First-principles data

P2 Si2 Ta1 V1 (P4mm, No. 99) by r2SCAN+SOC => density of states within about 0.4 eV of the Fermi level 0.224 states/eV per atom
Ir3 Ru1 (P$\bar{6}$m2, No. 187), Pd incorporated on the Ir sublattice (next to 12 Ir), 1 in 27 by r²SCAN => density of states within about 0.4 eV of the Fermi level 1.004 states/eV per atom
Cl3 Li6 N1 (P$\bar{3}$m1, No. 164), S incorporated on the Cl sublattice (site 1 of 2), 1 in 12 by HSE => theoretical gap between filled and empty levels 0.000 eV
Ge1 Si3 V1 W1 (P4mm, No. 99) by r²SCAN => density of states within about 0.4 eV of the Fermi level 0.301 states/eV per atom
MgZnIn4Si2N8 (Amm2) by LDA (remark: doubtful: it includes the strain energy of another functional's geometry) => energy of mixing from MgIn2SiN4 and ZnIn2SiN4 in the I-42m structure 1.129 meV/atom
Bi1 Ge1 Te2 Y4 (P2/m, No. 10) by r²SCAN => volume 29.2 Å³/atom
Au3 Cu1 Ga4 Sr2 (C222, No. 21), Ge incorporated on the Ga sublattice (site 1 of 3), 1 in 12 by PET-OMat-S (machine-learned potential) => substitution energy 0.16 eV
Al6 Co2 Ni2 Rh1 Ru1 (Pmm2, No. 25) by r²SCAN => Poisson's ratio (Hill average) 0.253, longitudinal speed of sound in a polycrystal 7.053 km/s, transverse speed of sound in a polycrystal 4.056 km/s, elastic Debye temperature 582.6 K
Ba1 P2 Rh1 Ti1 (I$\bar{4}$m2, No. 119), neutral Ti vacancy, 25-atom cell by GGA-PBEsol => density of states within about 0.4 eV of the Fermi level 0.573 states/eV per atom
C6 Cr1 Nb2 Ta3 (P3m1, No. 156), Mn incorporated on the Cr sublattice, 1 in 4 by r2SCAN+rVV10 => density of states within about 0.4 eV of the Fermi level 0.316 states/eV per atom, spin polarisation near the Fermi level -1.84 %, net spin moment of the cell 9.099 μB, largest spin moment on one atom 2.758 μB
2H-niobium diselenide, W incorporated on the Nb sublattice, 1 in 8 by HSE => density of states within about 0.4 eV of the Fermi level 0.479 states/eV per atom
Si2 Ti1 Zr2 (P4/mbm, No. 127), vanadium incorporated on the Ti sublattice, 1 in 6 by r²SCAN => density of states within about 0.4 eV of the Fermi level 0.780 states/eV per atom
Ca2 Hg1 I4 (R$\bar{3}$m, No. 166) by rVV10 => theoretical smallest direct gap 3.165 eV
Ru3 Sc1 Ti2(101) surface (P4/mmm, No. 123), 11.7 Å film by HISS => theoretical band gap 0.00 eV
Au7 Pd5 (C2/m, No. 12) by rev-vdW-DF2 => theoretical band gap 0.00 eV
ordered Hf$_{0.5}$Ti$_{0.5}$N(100) surface (C2/m, No. 12), 13.9 Å film by optB86b-vdW (remark: doubtful: it includes the strain energy of another functional's geometry) => surface energy 3.03 J/m2
Nb15ReRh16 (I4/mmm) by GGA-PBEsol => density of states within about 0.4 eV of the Fermi level 0.798 states/eV per atom
Se10 Sn4 Ti1 (C2/m, No. 12), freestanding sheet, 1 layer by HSE06+D3 => theoretical smallest direct gap 1.393 eV
Fe2 S1 Se2 (C2, No. 5) by SevenNet-0 (machine-learned potential) (remark: doubtful: it relaxed to a cell whose proportions differ from the given one's by over 8%) => formation energy -0.31 eV/atom
Al2 Ir3 Ta1 (P4/mmm, No. 123), Ga incorporated on the Al sublattice, 1 in 8 by HSE => density of states within about 0.4 eV of the Fermi level 0.254 states/eV per atom
Cr3Si-type triniobium aluminide, Re incorporated on the Al sublattice, 1 in 8 by GGA-PBEsol => substitution energy -0.39 eV
MnAg3S4 (I-42m) by SevenNet-0 (machine-learned potential) => lowest optical phonon at the zone centre (negative if imaginary) 46.17 cm⁻¹
corundum-type indium oxide, As incorporated on the In sublattice, 1 in 12 by HSE12 => theoretical widest gap near the Fermi level 1.889 eV, theoretical gap between filled and empty levels 1.889 eV; vs experiment: undoped In2O3 (corundum type, R-3c): band gap = 3.0 eV (approximate)
Cr1 Hf2 N3 (Immm, No. 71) by PET-OMat-S (machine-learned potential) => volume 10.9 Å³/atom